Simulation summary

| Formula | System | Method | Remark | Result |
|---|---|---|---|---|
| a-InGaZnO (In:Ga:Zn = 1:1:4) | Zn atom (bonded to 4 O at 1.96 to 2.03 Å), no defects, quench #3 | r²SCAN with semicore states | such values missed their lab check; a learned potential made the glass | quadrupole coupling C_Q of ⁶⁷Zn 18.9 MHz |
| hydrogenated amorphous SiCN with 39 atomic percent hydrogen (simulated as Si36N22C28H54) | reaction Si-CH3 + H2S → Si-SH + CH4 of one molecule with one Si-CH3 bond, at one 1.87 Å bond picked for a low product, with the attacked Si bonded to 2 N and 2 C, and the leaving C to 3 H and 1 Si at angles of 109°, 110° and 114° to the bond, before the molecule comes | r²SCAN+rVV10 | the glass is a bond-switching model | Bader charge of the attacked Si 2.90 e; Bader charge of the leaving C -0.70 e |